DFT results

According to DFT-PBEsol, the (010) surface of Nb2AsP in Imm2 (3.4 Å film) has a mean nearest-neighbor separation of 2.430 angstrom, an extent of the slab's atomic coordinates along the surface normal of 4.778 angstrom and a smallest interatomic separation of 2.393 angstrom. At the DFT-PBEsol level, AlAs₂B₃P₂ (010) in Cm (d_slab = 6.8 Å) shows a mean nearest-neighbor separation of 2.025 angstrom, an extent of the slab's atomic coordinates along the surface normal of 6.242 angstrom and a smallest interatomic separation of 1.892 angstrom. At the DFT-PBEsol level, the (110) surface of Hf2CN in P4/mmm (9.1 Å film) shows a mean nearest-neighbor separation of 2.201 angstrom, an extent of the slab's atomic coordinates along the surface normal of 6.971 angstrom and a smallest interatomic separation of 2.109 angstrom. At the DFT-PBEsol level, Al₃Rh (111) in Pm3̄m (d_slab = 6.7 Å) shows a mean nearest-neighbor separation of 2.656 angstrom, an extent of the slab's atomic coordinates along the surface normal of 4.654 angstrom and a smallest interatomic separation of 2.604 angstrom. According to rev-vdW-DF2, a sheet of GeSe2 in P-3m1 (2 layers) has a mean nearest-neighbor separation of 2.585 angstrom, a height difference Δz between the highest and lowest atoms of 9.102 angstrom and a mean layer spacing of 6.049 angstrom. According to DFT-PBEsol, NbSb₂Ta (010) in Imm2 (d_slab = 7.4 Å) has a mean nearest-neighbor separation of 2.753 angstrom, an extent of the slab's atomic coordinates along the surface normal of 6.061 angstrom and a smallest interatomic separation of 2.626 angstrom. According to DFT-PBEsol, AgGaSeTe (010) in Cc (d_slab = 4.3 Å) has a mean nearest-neighbor separation of 2.492 angstrom, an extent of the slab's atomic coordinates along the surface normal of 3.491 angstrom and a smallest interatomic separation of 2.384 angstrom. According to DFT-PBEsol, an ultrathin sheet of Hf₃S₁₂Zr has a mean nearest-neighbor separation of 2.331 angstrom, a height difference Δz between the highest and lowest atoms of 5.836 angstrom, a lattice constant a of 7.152 angstrom, a b of 10.10 angstrom, an average nearest-neighbor distance around Zr (CN = 8) of 2.617 angstrom and an average nearest-neighbor distance around Hf (CN = 8) of 2.600 angstrom. According to DFT-PBEsol, the (110) surface of W3Mo2 in C2/m (4.2 Å film) has a mean nearest-neighbor separation of 2.467 angstrom, an extent of the slab's atomic coordinates along the surface normal of 2.926 angstrom and a smallest interatomic separation of 2.427 angstrom. According to DFT-PBE, an ultrathin sheet of S₅Te₃W₄ has a mean nearest-neighbor separation of 2.511 angstrom, a height difference Δz between the highest and lowest atoms of 3.492 angstrom, a lattice constant a of 6.534 angstrom, a b of 12.19 angstrom, an average nearest-neighbor distance around Te (CN = 3) of 2.833 angstrom and an average nearest-neighbor distance around S (CN = 3) of 2.436 angstrom. According to PBE+D3(BJ), a sheet of TiSnSe4 in P2/m (2 layers) has a mean nearest-neighbor separation of 2.590 angstrom, a height difference Δz between the highest and lowest atoms of 9.196 angstrom and a mean layer spacing of 6.008 angstrom. According to DFT-PBE, the (010) surface of FeCo2Pt3 in C2/m (3.8 Å film) has a mean nearest-neighbor separation of 2.509 angstrom, an extent of the slab's atomic coordinates along the surface normal of 1.903 angstrom and a smallest interatomic separation of 2.450 angstrom. At the r2SCAN+D3(BJ) level, an ultrathin sheet of HfSSe in Cm (layer count 1) shows a mean nearest-neighbor separation of 2.574 angstrom, a height difference Δz between the highest and lowest atoms of 3.291 angstrom, a lattice constant a of 3.692 angstrom and a b of 12.76 angstrom. At the r2SCAN+D3(BJ) level, a sheet of Hf2ZrS2Se4 in Cm (2 layers) shows a mean nearest-neighbor separation of 2.599 angstrom, a height difference Δz between the highest and lowest atoms of 9.301 angstrom and a mean layer spacing of 6.136 angstrom. At the DFT-PBEsol level, a (001) film of LaC2 (about 13 Å thick, with B for the outermost C) shows a mean nearest-neighbor separation of 1.759 angstrom, a height difference Δz between the highest and lowest atoms of 11.35 angstrom and a nearest-neighbor distance between a substituted site and the rest of the film of 1.402 angstrom. At the DFT (LDA) level, GeSiW (001) in Cmcm (d_slab = 6.9 Å) shows a mean nearest-neighbor separation of 2.521 angstrom, an extent of the slab's atomic coordinates along the surface normal of 5.093 angstrom and a smallest interatomic separation of 2.467 angstrom. According to DFT-PBEsol, the (010) surface of BiSbTe4 in C2/m (9.2 Å film) has a mean nearest-neighbor separation of 2.870 angstrom, an extent of the slab's atomic coordinates along the surface normal of 7.455 angstrom and a smallest interatomic separation of 2.815 angstrom. At the DFT-PBE level, the (100) surface of TaNi3 in Pmmn (8.5 Å film) shows a mean nearest-neighbor separation of 2.509 angstrom, an extent of the slab's atomic coordinates along the surface normal of 6.378 angstrom and a smallest interatomic separation of 2.459 angstrom. According to DFT-PBE, a (010) slab of Be₃O₄Zn (~10 Å thick, indexed on the ordered crystal's axes, outermost O replaced by Se) has a mean nearest-neighbor separation of 1.723 angstrom, a height difference Δz between the highest and lowest atoms of 11.53 angstrom and a nearest-neighbor distance between a substituted site and the rest of the film of 2.319 angstrom. At the DFT-PBE level, the (10-10) surface of NiAgCu2 in P-3m1 (9.2 Å film) shows a mean nearest-neighbor separation of 2.515 angstrom, an extent of the slab's atomic coordinates along the surface normal of 7.676 angstrom and a smallest interatomic separation of 2.446 angstrom. At the DFT-PBEsol level, the (110) surface of Heusler Co2MnGa in Fm-3m (4.0 Å film) shows a mean nearest-neighbor separation of 2.389 angstrom, an extent of the slab's atomic coordinates along the surface normal of 2.470 angstrom and a smallest interatomic separation of 2.365 angstrom. According to DFT-PBEsol, HfO₄Ta (101) in P4/mmm (d_slab = 8.6 Å) has a mean nearest-neighbor separation of 2.110 angstrom, an extent of the slab's atomic coordinates along the surface normal of 7.390 angstrom and a smallest interatomic separation of 2.056 angstrom. At the DFT-PBE level, C₂NbTa (100) in C2/m (d_slab = 15.9 Å) shows a mean nearest-neighbor separation of 2.185 angstrom, an extent of the slab's atomic coordinates along the surface normal of 14.31 angstrom and a smallest interatomic separation of 2.092 angstrom. According to DFT-PBEsol, the (110) surface of lanthanum monoxide (LaO) in Fm3̄m (d_slab = 7.2 Å) has a mean nearest-neighbor separation of 2.435 angstrom, an extent of the slab's atomic coordinates along the surface normal of 5.390 angstrom and a smallest interatomic separation of 2.406 angstrom. According to PBE+D3(BJ), an ultrathin sheet of niobium(IV) selenide (NbSe₂) in P6₃/mmc (2 ML) has a mean nearest-neighbor separation of 2.594 angstrom, a height difference Δz between the highest and lowest atoms of 9.706 angstrom and a mean layer spacing of 6.334 angstrom. At the DFT-PBEsol level, the (11-20) surface of Ga3P2Sb in P3m1 (6.0 Å film) shows a mean nearest-neighbor separation of 2.393 angstrom, an extent of the slab's atomic coordinates along the surface normal of 4.954 angstrom and a smallest interatomic separation of 2.321 angstrom. At the PBE+D3(BJ) level, an ultrathin sheet of NbPScTe₂ in R3m (3 ML) shows a mean nearest-neighbor separation of 2.658 angstrom, a height difference Δz between the highest and lowest atoms of 26.11 angstrom and a mean layer spacing of 9.694 angstrom. According to DFT-PBEsol, O₄SiSn (110) in C222₁ (d_slab = 5.1 Å) has a mean nearest-neighbor separation of 1.708 angstrom, an extent of the slab's atomic coordinates along the surface normal of 2.931 angstrom and a smallest interatomic separation of 1.617 angstrom. At the PBE+D3(BJ) level, an ultrathin sheet of Bi₅SbTe₉ in Cm (layer count 1) shows a mean nearest-neighbor separation of 3.063 angstrom, a height difference Δz between the highest and lowest atoms of 7.554 angstrom and a lattice constant a of 7.508 angstrom. At the DFT-PBE level, As₂CdPb₂ (100) in Cmc2₁ (d_slab = 9.0 Å) shows a mean nearest-neighbor separation of 2.805 angstrom, an extent of the slab's atomic coordinates along the surface normal of 6.718 angstrom and a smallest interatomic separation of 2.660 angstrom. According to DFT-PBEsol, In₃Ni₂ (0001) in P3̄m1 (d_slab = 5.3 Å) has a mean nearest-neighbor separation of 2.651 angstrom, an extent of the slab's atomic coordinates along the surface normal of 3.731 angstrom and a smallest interatomic separation of 2.637 angstrom. At the DFT-PBEsol level, CuNi₂Sn (100) in Ama2 (d_slab = 4.2 Å) shows a mean nearest-neighbor separation of 2.481 angstrom, an extent of the slab's atomic coordinates along the surface normal of 2.610 angstrom and a smallest interatomic separation of 2.391 angstrom.